crystal	case	functional	remark	energy above the polar orthorhombic phase (Pca2_1) [meV per formula unit]
dysprosium-doped HfO2, monoclinic P21/c polymorph, 18.8% cation-site substitution, 4.69% of O sites vacant as compensation	zero stress, one Hf26Dy6O61 special quasirandom structure (SQS)	HSE06 on r2SCAN+rVV10 geometries	not checked against measurements; the polar phase is strongly distorted	-24.6
tetragonal (P42/nmc) ZrO2 with Sr on 6.25% of the cation sites and compensating vacancies on 3.12% of the O sites, with the dopants filling adjacent cation planes in turn, normal to the polar phase's b axis	stress-free, Zr30Sr2O62 cell	HSE06 on r2SCAN+rVV10 geometries	the same calculation in r2SCAN+rVV10 missed its lab check	-16.6
antipolar orthorhombic (Pbca) Hf0.5Zr0.5O2 with La on 12.5% of the cation sites and compensating vacancies on 3.12% of the O sites	stress-free, one quasi-random Hf14Zr14La4O62 cell	r2SCAN	not checked against measurements	1.1
vacancy-compensated monoclinic P21/c HfO2 (6.25 cation% Al, 1.56% of O sites vacant) with the dopants in successively filled adjacent cation layers perpendicular to [010] of the polar phase	fully relaxed Hf30Al2O63 supercell	HSE06 on r2SCAN+rVV10 geometries	not checked against measurements	-66.6
Ge-substituted Hf0.5Zr0.5O2 with the tetragonal P42/nmc structure and an Ge cation fraction of 6.25%	zero stress, one Hf15Zr15Ge2O64 special quasirandom structure (SQS)	r2SCAN	the same calculation in r2SCAN+rVV10 missed its lab check	5.5
cadmium-doped HfO2, monoclinic P21/c polymorph, 6.25% cation-site substitution, 3.12% of O sites vacant as compensation	zero stress, one Hf30Cd2O62 special quasirandom structure (SQS)	HSE06 on r2SCAN+rVV10 geometries	not checked against measurements	-60.0
antipolar Pbca polymorph of HfO2 co-substituted with lanthanum (3.12% of metal sites) and gadolinium (3.12% of metal sites) and compensated by oxygen vacancies (1.56% of oxygen sites)	zero stress, one Hf30LaGdO63 special quasirandom structure (SQS)	r2SCAN	not checked against measurements	-14.4
tetragonal P42/nmc phase of HfO2 with Al (6.25% of cation sites) and Si (3.12% of cation sites), charge-balanced by vacancies on 1.56% of the O sublattice	zero stress, one Hf29Al2SiO63 special quasirandom structure (SQS)	r2SCAN+rVV10	this method missed its lab check; the tetragonal cell is distorted, and is tetragonal only on average	-30.1